Computed values

With ωB97M-V//ωB97X-D3(BJ), we obtain for gaseous SiCpH2 (name: (cyclopentadienyl)dihydridosilicon) an anion relaxation energy (E_relaxed − E_neutral geometry) of -0.67 eV.